Calculated properties

HSE06 gives N on Si's site with added H near the interface of SiO2 on Si0.75Ge0.25(001) strained to Si (depth in Si0.75Ge0.25 = 3.8 Å, relative to interface 1) (remark: one site in one model; one charge is only metastable; the passivant doesn't stay bonded at the defect; this method missed its lab check) a trap energy E_T − E_V for the 0/-1 transition, with respect to the Si0.75Ge0.25 valence band of 1.22 eV.